First-principles data

crystal & symmetry & system & functional & remark & result \\
\hline
TiW$_2$NbO$_8$ (titanium tungsten niobium oxide) & Cmm2 & (010) surface, d$_{slab}$ = 10.3 Å & DFT-r2SCAN & - & mean distance to the closest neighbouring atom 1.924 angstrom; geometric slab thickness excluding atomic radii 9.607 angstrom; min. internuclear distance 1.825 angstrom \\
TmPtP & P-6m2 & neutral P-on-Pt antisite, 24-atom cell & DFT-HSE06 & - & electronic DOS in a window of about ±0.4 eV centered on the Fermi energy 0.296 states/eV per atom; spin polarisation of the electronic states near the Fermi level -5.31 %; cell spin magnetic moment 16.12 μ_B; maximum atom-resolved spin moment 2.005 μ_B \\
Ga$_3$AlHg$_4$Co$_4$Rh$_4$ & P-43m & - & MACE-MPA-0 (machine-learned potential) & - & modulus of rigidity (Hill average) 28.64 GPa; modulus of elasticity (Hill average) 81.18 GPa; frequency of the highest optical mode at Γ in the computed cell 232.2 cm⁻¹; E$_{mix}$ (ref. RhCoHgAl and RhCoHgGa, both F-43m) 0.701 meV atom⁻¹; VRH Poisson's ratio 0.417; polycrystalline longitudinal elastic wave velocity v$_l$ 4.171 km/s \\
intermetallic Ta$_4$Mo$_3$ & R-3m & neutral antisite Mo on the Ta sublattice (site 1 of 2), cell size N$_{atoms}$ = 28 & rMS-RPBEl & - & electronic DOS in a window of about ±0.4 eV centered on the Fermi energy 0.715 states/eV per atom \\
Sn$_3$Pb$_4$S$_4$Se$_3$ & Cm & substitutional Cl on the S site (site 3 of 4), 1 out of 12 & DFT-r2SCAN & doubtful: it includes the strain energy of another functional's geometry & energy of substitution -0.09 eV \\
intermetallic MgZrCo$_2$ & Fm-3m & (110) surface, d$_{slab}$ = 4.3 Å & DFT (LDA) & doubtful: it includes the strain energy of another functional's geometry & γ$_{surf}$ 1.86 J/m2 \\
intermetallic BaAgBi & P4/nmm & (100) surface, d$_{slab}$ = 5.0 Å & DFT (LDA) & - & conduction band minimum below the vacuum level 2.48 eV \\
MgCd$_3$Zn$_2$S$_6$ (magnesium cadmium zinc sulfide) & - & (10-10)-oriented slab, t$_{film}$ ≈ 12 Å, surface ∥ parent {11-20}_hex, O replacing the outermost S & HSEsol & - & calculated E$_g$^dir 2.932 eV \\
LaPdZnGe$_2$ (lanthanum palladium zinc germanide) & I-4m2 & (100) surface, d$_{slab}$ = 4.2 Å & r²SCAN+SOC & doubtful & E$_{vac}$ − E$_F$ 4.08 eV \\
intermetallic Ti$_3$Pd$_4$ & R-3 & - & DFT-PBEsol & - & electronic DOS in a window of about ±0.4 eV centered on the Fermi energy 1.086 states/eV per atom \\
intermetallic Sr$_2$Au$_3$Ag & Cm & neutral Sr monovacancy (site 2 of 2), 24-atom cell, chemical potentials of the pure elements & DFT-r2SCAN & - & E$_{form}$ 2.98 eV \\
Ca$_2$PtGe$_2$ (calcium platinum germanide) & C2/m & neutral Ge monovacancy (4-fold site), cell size N$_{atoms}$ = 30 & DFT-HSE06 & - & electronic DOS in a window of about ±0.4 eV centered on the Fermi energy 0.341 states/eV per atom \\
intermetallic CoNi$_5$Zn$_6$ & Cmmm & (010) surface, d$_{slab}$ = 17.4 Å & SOGGA & - & electronic DOS in a window of about ±0.2 eV centered on the Fermi energy 0.499 states/eV per atom \\
Rh$_5$Ga$_2$Ge (rhodium gallium germanide) & Pbam & neutral antisite Ge on the Ga sublattice, cell size N$_{atoms}$ = 32 & DFT-HSE06 & - & electronic DOS in a window of about ±0.4 eV centered on the Fermi energy 0.377 states/eV per atom \\
YLuF$_6$ (yttrium lutetium fluoride) & Fm-3m & - & DFT-PBEsol & - & ε$_s$ 6.3 \\
SiSSe & P2$_1$/c & - & HISS & - & calculated E$_g$^dir 4.332 eV \\